Simulation summary

Calculations on Ga2RhTi5 (I4/mmm) with r2SCAN yield a nearest-neighbour bond length d(Ti–Rh) of 2.71 Å, a distance between nearest titanium atoms of 2.71 Å and a nearest-neighbour bond length d(Ti–Ga) of 2.72 Å. With r2SCAN + SOC, we obtain for ZrRb3F7 (Cm) a valence-band spin splitting of 9 meV and a CB spin splitting of 0.00 meV. With r2SCAN, we obtain for Re3Ba5O15Br (P6_3cm) a Pugh's ductility index (B/G) of 2.36, a longitudinal acoustic velocity of 3.80 km/s, a vt of 1.98 km/s, a Debye velocity of 2.21 km/s, a Debye temperature θD of 256 K and a theoretical minimum κL of 0.65 W/(m·K). With r2SCAN, we obtain for GaNi5 (C2/m) an average volume per atom of 10.9 A^3/atom. With r2SCAN+rVV10, we obtain for Bi4AuPd (P2_1/c) an enthalpy of formation of -0.10 eV/atom. With r2SCAN, we obtain for Al2Co2Si (P-3m1) an ε2 at 0.5 eV excluding the intraband (Drude) term of 27, an ε2 at 0.75 eV excluding the intraband (Drude) term of 21, an ε2 at 1 eV excluding the intraband (Drude) term of 11, an ε2 at 1.25 eV excluding the intraband (Drude) term of 11, an ε2 at 1.5 eV excluding the intraband (Drude) term of 14 and an ε2 at 2 eV excluding the intraband (Drude) term of 11. Calculations on Cu3CoZr4 (Pmm2) with r2SCAN yield an average Bader volume per Zr atom of 15.7 Å^3, an average Bader volume per Co atom of 19.0 Å^3 and an average Bader volume per Cu atom of 18.8 Å^3. Calculations on Pu2YRb3Te6 (C2/m) with HSE06 yield a calculated bandgap energy of 1.96 eV. With r2SCAN+U, we obtain for Ra4CaCu2O9C (Amm2) (remark: Its Cu is formally divalent, but has no moment here. Opposed spins weren't tried, and may lie lower and have a far wider gap, so this state and its values may be false) an avg. Bader charge (Ra) of 1.60 e, an avg. Bader charge (Ca) of 1.55 e, an avg. Bader charge (Cu) of 0.81 e, an avg. Bader charge (C) of 2.31 e and an avg. Bader charge (O) of -1.32 e. Calculations on Li3BS3 (Pnma) with HSE06 yield a calculated smallest direct gap of 4.17 eV and a calculated band gap including spin-orbit coupling of 4.13 eV. With r2SCAN, we obtain for Pt3Sc2Si5 (Cmc2_1) an average Bader volume per Sc atom of 10.5 Å^3, an average Bader volume per Pt atom of 23.5 Å^3 and an average Bader volume per Si atom of 13.2 Å^3. Calculations on Sc3IrAl3Si2 (P-62m) with r2SCAN yield a Sc 3d projected DOS at the Fermi level (states/eV per Sc atom) of 0.50, an Ir 5d projected DOS at the Fermi level (states/eV per Ir atom) of 0.22, an Al 3p projected DOS at the Fermi level (states/eV per Al atom) of 0.13 and a Si 3p projected DOS at the Fermi level (states/eV per Si atom) of 0.065.